At the r2SCAN+rVV10 level, C12H17KO (P21) shows a V$_{zz}$ at the K nucleus of 3.67 ×10²¹ V/m², an asymmetry parameter of the electric field gradient at K of 0.43, an abs(C$_Q$) for K of 5.35 MHz, a highest K NQR frequency of 2.75 MHz, a V$_{zz}$ at the O nucleus of 12.9 ×10²¹ V/m² and an asymmetry parameter of the electric field gradient at O of 0.89. At the DFT (r2SCAN) level, Ta$_7$Nb$_2$Pd (P$\bar{1}$, no. 2) shows a V$_{zz}$ at the Nb nucleus of -0.96 ×10²¹ V/m², an asymmetry parameter of the electric field gradient at Nb of 0.54, an abs(C$_Q$) for Nb of 7.45 MHz, a highest Nb NQR frequency of 1.21 MHz, a V$_{zz}$ at the Pd nucleus of 1.97 ×10²¹ V/m² and an asymmetry parameter of the electric field gradient at Pd of 0.93. At the DFT (r2SCAN) level, Ba3Al2HfO8 (P-3m1) shows a V$_{zz}$ at the Al nucleus of -3.07 ×10²¹ V/m², an asymmetry parameter of the electric field gradient at Al of 0.00, an abs(C$_Q$) for Al of 10.9 MHz, a highest Al NQR frequency of 3.26 MHz, a V$_{zz}$ at the Hf nucleus of -4.46 ×10²¹ V/m² and an asymmetry parameter of the electric field gradient at Hf of 0.00. At the DFT (r2SCAN) level, Sr5CaMg6 (Immm) shows a V$_{zz}$ at the Ca nucleus of 0.35 ×10²¹ V/m², an asymmetry parameter of the electric field gradient at Ca of 0.72, an abs(C$_Q$) for Ca of 0.350 MHz and a highest Ca NQR frequency of 0.071 MHz.